Crystal, Space group, System, Theory, Remark, Result
Nb5SiAs2, #140, "(101) facet, 11.4 Å film", TM, -, work function 4.01 eV
La5Si2Sb, #69, "neutral point defect V_Sb, 32-atom cell", hybrid DFT (HSE06), "doubtful: the cells may differ in a second way, such as a distortion that only some of them made, so their differences needn't come from the stated change", density of states within about 0.4 eV of the Fermi level 0.958 states/eV per atom